Computed values

When the gas-phase reaction Ti(MeCp)F3 → Ti(MeCp)F2 + F is calculated with r2SCAN-D4//PBE0-D3(BJ), the bond dissociation enthalpy at 298 K is 549.6 kJ/mol.
We ran ωB97M-V//PBE0-D3(BJ) on the gas-phase reaction TaCl4(Me-amd) → TaCl3(Me-amd) + Cl (Me-amd: N,N'-dimethylacetamidinato) and found that its bond dissociation enthalpy at 298 K is 367.0 kJ/mol, its Gibbs energy of reaction at 298 K and 1 bar is 326 kJ/mol, its Gibbs energy of reaction at 500 K and 1 bar is 297 kJ/mol and its Gibbs energy of reaction at 700 K and 1 bar is 267 kJ/mol.
When the gas-phase reaction AlH2(SiH3) → AlH(SiH3) + H is calculated with CCSD(T)//PBE0-D3(BJ) (remark: not checked against measurements), the bond dissociation enthalpy at 298 K is 345.9 kJ/mol.
We ran CCSD(T)//PBE0-D3(BJ) on the gas-phase reaction Pb(NMe2) → Pb + NMe2 (remark: not checked against measurements; spin-orbit coupling is treated only roughly) and found that its bond dissociation enthalpy at 298 K is 146.2 kJ/mol.
When the gas-phase reaction Sr(NH2)2 → Sr(NH2) + NH2 is calculated with PBE0-D3(BJ) (remark: not checked against measurements), the bond dissociation enthalpy at 298 K is 290.1 kJ/mol and the reaction entropy at 298 K and 1 bar is 131 J/(mol K).
We ran ωB97M-V//PBE0-D3(BJ) on the gas-phase reaction TiCl3(OSiMe3) → TiCl3 + OSiMe3 (remark: not checked against measurements; unsure, as CCSD(T) disagrees) and found that its bond dissociation enthalpy at 298 K is 445.8 kJ/mol, its Gibbs energy of reaction at 298 K and 1 bar is 397 kJ/mol, its Gibbs energy of reaction at 500 K and 1 bar is 361 kJ/mol and its Gibbs energy of reaction at 700 K and 1 bar is 326 kJ/mol.
When the gas-phase reaction Zr(OMe)4(CO) → Zr(OMe)4 + CO is calculated with r2SCAN-D4//PBE0-D3(BJ) (remark: not checked against measurements), the bond dissociation enthalpy at 298 K is 10.5 kJ/mol.
When the gas-phase reaction Sc(iBu)Cl2 → ScCl2 + iBu is calculated with CCSD(T)//PBE0-D3(BJ) (remark: not checked against measurements), the bond dissociation enthalpy at 298 K is 304.7 kJ/mol.